Computed values

## Al3Sc5 (space group C2/m, No. 12)
DFT-PBEsol results
remark: doubtful: it relaxed to a cell whose proportions differ from the given one's by over 8%
DOS within ~0.4 eV of EF: 1.039 states/eV per atom

## TiHf3S2Se6 (space group C2/m, No. 12), neutral Se_S, 36-atom supercell
rVV10 results
DOS within ~0.4 eV of EF: 0.183 states/eV per atom

## In4Ag15Au (space group P4/mmm, No. 123), neutral Au_In (site 1 of 2), 40-atom supercell
DFT-PBEsol results
DOS within ~0.4 eV of EF: 0.288 states/eV per atom

## Zr5AlSn2 (space group C2/c)
DFT-PBEsol results
DOS within ~0.4 eV of EF: 0.971 states/eV per atom

## Pd4LaSe2 (space group P42/mnm, No. 136), Te_Se, site fraction 1/8
TM results
DOS within ~0.4 eV of EF: 0.489 states/eV per atom

## Sn4CdTe5 (space group I4/mmm, No. 139)
DFT-PBEsol results
DOS within ~0.4 eV of EF: 0.175 states/eV per atom

## SnRh2Y (space group I4/mmm, No. 139), Ga_Sn, site fraction 1/8
DFT-r2SCAN results
DOS within ~0.4 eV of EF: 0.387 states/eV per atom

## Rh3HfGe2 (space group P63/mmc, No. 194), Nb_Hf, site fraction 1/6
DFT-r2SCAN results
DOS within ~0.4 eV of EF: 0.330 states/eV per atom

## Zr4CuC2N (space group R-3m), neutral Cu-on-N antisite, 32-atom cell
DFT-r2SCAN results
DOS within ~0.4 eV of EF: 0.407 states/eV per atom

## GaNb2C MAX phase (space group P63/mmc, No. 194), Fe_Ga, 12.5% Fe doping
DFT-r2SCAN results
DOS within ~0.4 eV of EF: 0.379 states/eV per atom
spin polarization ratio near the Fermi energy: 1.75 %
max. atomic spin moment ms: 2.969 Bohr magnetons

## Cu4AgNi3 (space group Pmm2, No. 25), neutral V_Ni (next to 6 Cu and 6 Ni), 32-atom supercell
DFT-r2SCAN results
DOS within ~0.4 eV of EF: 0.788 states/eV per atom
spin polarization ratio near the Fermi energy: -43.86 %
max. atomic spin moment ms: 0.574 Bohr magnetons

## Ba2MgZn3Al4 (space group P-4m2), neutral Ba vacancy, 30-atom cell
DFT-HSE06 results
DOS within ~0.4 eV of EF: 0.451 states/eV per atom

## Ag4Pt3 (space group R3, No. 146), Au_Ag (site 1 of 2), site fraction 1/16
DFT-r2SCAN results
DOS within ~0.4 eV of EF: 0.599 states/eV per atom

## RhRuMgSi (space group F-43m, No. 216), Sn_Si, site fraction 1/8
DFT-HSE06 results
DOS within ~0.4 eV of EF: 0.228 states/eV per atom

## CuSiP2 (space group I-42d, No. 122)
DFT-r2SCAN results
DOS within ~0.4 eV of EF: 0.478 states/eV per atom
elastic stiffness c11: 106.4 GPa
elastic stiffness c12: 110.6 GPa
elastic stiffness c13: 85.98 GPa
elastic stiffness c33: 140.6 GPa
elastic stiffness c44: 27.68 GPa

## Ni2Pt2Co (space group I4mm, No. 107), Au_Pt (next to 4 Co, 4 Ni and 4 Pt), site fraction 1/10
DFT-r2SCAN results
DOS within ~0.4 eV of EF: 0.975 states/eV per atom
spin polarization ratio near the Fermi energy: -64.84 %
total spin magnetic moment of the cell: 21.52 Bohr magnetons
max. atomic spin moment ms: 2.142 Bohr magnetons

## Al4Au8Ca (space group C2/m, No. 12), Ge_Al, site fraction 1/8
r2SCAN+D3(BJ)-ATM results
DOS within ~0.4 eV of EF: 0.296 states/eV per atom

## HfWPd2Si2 (space group Pmn21)
optB86b-vdW results
DOS within ~0.4 eV of EF: 0.496 states/eV per atom

## B13C2 (space group R-3m), N substituting for B (next to 6 B), 1.92% N
DFT (LDA) results
DOS within ~0.4 eV of EF: 0.143 states/eV per atom

## B2 RuTi (space group Pm-3m, No. 221), Pb_Ru, 12.5% Pb doping
vdW-DF-cx results
DOS within ~0.4 eV of EF: 0.723 states/eV per atom

## Ti5In2Sb (space group I4/mmm), neutral Ti vacancy (next to 4 Sb and 8 Ti), 32-atom cell
DFT-r2SCAN results
DOS within ~0.4 eV of EF: 0.915 states/eV per atom

## In3Cu2Au3Pd (space group P-62m, No. 189), neutral Au_In, 27-atom supercell
WC results
DOS within ~0.4 eV of EF: 0.335 states/eV per atom

## Cu2RuW (space group P4/mmm, No. 123)
DFT-PBEsol results
DOS within ~0.4 eV of EF: 0.709 states/eV per atom
modulus of rigidity (Hill average): 75.66 GPa
aggregate Young's modulus Y (VRH): 206.0 GPa
elastic stiffness c11: 338.5 GPa
elastic stiffness c12: 255.1 GPa
elastic stiffness c13: 200.6 GPa

## fluorite-type Al2Au
SCAN results
DOS within ~0.4 eV of EF: 0.289 states/eV per atom